First-principles data

| formula | system | theory | remark | result |
|---|---|---|---|---|
| polar orthorhombic (Pca21) Hf0.25Zr0.75O2 with Sr on 6.25% of the cation sites and compensating vacancies on 3.12% of the O sites | stress-free, one quasi-random Zr23Hf7Sr2O62 cell, single domain, axis 1 the long one and 3 along the polarization as counted from fluorite | r²SCAN | not checked against measurements | piezoelectric coefficient d33 -1.9 pm/V; piezoelectric coefficient d31 -2.2 pm/V; piezoelectric coefficient d32 -4.4 pm/V; piezoelectric coefficient d15 -6.2 pm/V; piezoelectric coefficient d24 6.3 pm/V; d33,f with in-plane substrate clamping, along c -3.98 pm/V |
| wurtzite Zn0.67Mg0.33O with 4.17% of the anions replaced by Se | zero external stress, random alloy modelled by one Zn32Mg16O46Se2 SQS, no domain walls | LDA | the same calculation in r2SCAN+rVV10 missed its lab check | piezoelectric coefficient d33 15.8 pm/V; piezoelectric coefficient d31 -7.2 pm/V; piezoelectric coefficient d15 -11.6 pm/V; d33,f with in-plane substrate clamping, along c 7.75 pm/V |
| polar orthorhombic (Pca21) HfO2 with Y on 12.5% of the cation sites and compensating vacancies on 3.12% of the O sites, with the dopants filling adjacent cation planes in turn, normal to the polar phase's b axis | stress-free, Hf28Y4O62 cell, single domain, axis 1 the long one and 3 along the polarization as counted from fluorite | PBEsol | not checked against measurements | piezoelectric coefficient d33 -1.6 pm/V; piezoelectric coefficient d31 -1.2 pm/V; piezoelectric coefficient d32 -2.3 pm/V; piezoelectric coefficient d15 0.0 pm/V; piezoelectric coefficient d24 7.6 pm/V; d33,f with in-plane substrate clamping, along c -2.72 pm/V |
| polar orthorhombic (Pca21) ZrO2 with Pr on 12.5% of the cation sites and compensating vacancies on 3.12% of the O sites | stress-free, one quasi-random Zr28Pr4O62 cell, single domain, axis 1 the long one and 3 along the polarization as counted from fluorite | r²SCAN | not checked against measurements; the polar phase is strongly distorted | piezoelectric coefficient d33 0.2 pm/V; piezoelectric coefficient d31 -0.6 pm/V; piezoelectric coefficient d32 -1.7 pm/V; piezoelectric coefficient d15 2.6 pm/V; piezoelectric coefficient d24 12.2 pm/V; d33,f with in-plane substrate clamping, along c -0.51 pm/V |
| Pca2₁ Hf0.25Zr0.75O2 with 6.25% Si on the cation sites | cell and ions relaxed to zero stress, single Zr23Hf7Si2O64 SQS cell, single-domain state, 1 along the long axis, 3 along P measured from the fluorite phase | r2SCAN+rVV10 | not checked against measurements; a more distorted form of the stress-free polar phase is lower; uncertain, as one strain is very soft | piezoelectric coefficient d33 -3.6 pm/V; piezoelectric coefficient d31 -5.2 pm/V; piezoelectric coefficient d32 -1.7 pm/V; piezoelectric coefficient d15 -9.4 pm/V; piezoelectric coefficient d24 12.1 pm/V |